Task: estimate the HSE12s result for Hf2TiTaS2Te5Se (space group Pm, #6) (remark: doubtful: it includes the strain energy of another functional's geometry).
Answer: ΔH_mix relative to Hf3TaS2Te5Se (Pm) and Ti3TaS2Te5Se (Pm) -2.312 meV per atom